Ti2VPd9 [P4/mmm], neutral Pd vacancy (site 4 of 4), 48-atom cell, from the pure elements by r2SCAN+rVV10 (remark: doubtful: it includes the strain energy of another functional's geometry) → defect formation enthalpy ΔH<sub>f</sub> 2.28 eV
CsMo3Te3, (10-10) film, about 9 Å thick by DFT-r2SCAN (remark: doubtful) → electron work function 2.81 eV
c-Zr3N4 [I-43d] by DFT-HSE06 → cell length a 6.738 Å, density ρ 7.160 g cm⁻³, mean nearest-neighbor separation 2.213 Å, average nearest-neighbor distance around Zr (CN = 8) 2.337 Å [observed: a = 6.74 Å (cubic (c-Zr3N4)), density = 7.15 g/cm³ (cubic (c-Zr3N4))]
AlSCl [P3m1, #156] by rev-vdW-DF2 → Voigt–Reuss–Hill shear modulus 14.91 GPa, VRH Young's modulus 37.98 GPa, elastic stiffness constant C<sub>11</sub> 88.14 GPa, elastic stiffness constant C<sub>12</sub> 26.56 GPa, elastic stiffness constant C<sub>13</sub> 6.48 GPa, elastic stiffness constant C<sub>33</sub> 32.71 GPa
Al5As4P [I-4] by DFT-PBEsol (remark: doubtful) → m<sub>e</sub>* 0.31 m0
Au<sub>4</sub>As<sub>4</sub>SeS<sub>3</sub> [P1, #1] by r2SCAN+D3(BJ) (remark: doubtful: the cell and its end members may not have kept one structure) → energy of mixing ΔE<sub>mix</sub> (reference states: AuAsS and AuAsSe, both in space group Pca21) 1.099 meV per atom
Ca<sub>2</sub>InGaN<sub>2</sub> [P4mm, #99], ytterbium-for-calcium substitution (YbCa) (site 1 of 2), 1-in-8 replacement by DFT-r2SCAN (remark: doubtful: a missing or small moment may come from starting with too little spin, or none) → ΔE<sub>sub</sub> -0.75 eV
TiVCrMn [F-43m, #216], (110) surface, film thickness 8.2 Å by r2SCAN-L (remark: doubtful: it includes the strain energy of another functional's geometry) → surface formation energy 2.69 J/m^2